When the reaction SiH4* → SiH3* + H* on Mo(110) precovered with 1.7 (CH3)3CN per nm² (1.75 nm² cell) is calculated with r2SCAN+rVV10//rev-vdW-DF2 (remark: the same calculation in rev-vdW-DF2 missed its lab check on clean surfaces' barriers; an adsorbed state may be short-lived; no saddle was found on the path), the maximum of the proposed path's energy profile (separately adsorbed products set to zero) is 0.40 eV.
We ran rev-vdW-DF2 on the reaction Ru(CH3C(O)CHC(CH2)O)(acac)(CO)2* → Ru(acac)(CO)2* + CH3C(O)CHC(CH2)O* on Ru(0001) precovered with 15.7 Si per nm² (1.59 nm² cell, acac: acetylacetonate) (remark: this method missed its lab check on clean surfaces' barriers; the search may have missed a lower arrangement of the layer; the barrier may be far too high, as the top wasn't joined to the reactant; no saddle, as the path falls straight to the products; further bonds break past the saddle) and found that its maximum of the proposed path's energy profile (separately adsorbed products set to zero) is 2.44 eV.